an O vacancy with added NH near the interface of SiO2 on the polar faces of 4H-SiC (model 3) (0.8 Å into the amorphous SiO2 from interface 1, the Si face (0001) of 4H-SiC against SiO2) was studied in HISS (remark: one site in one model; a metastable level in HSE06; the passivant doesn't stay bonded at the defect; includes a wider rearrangement of the stack; its rebonding leaves an atom further out short of a bond; the same calculation in HSE06 missed its lab check), where its thermodynamic charge-state transition energy (+2/+1) measured from the valence band top of 4H-SiC equals 0.36 eV.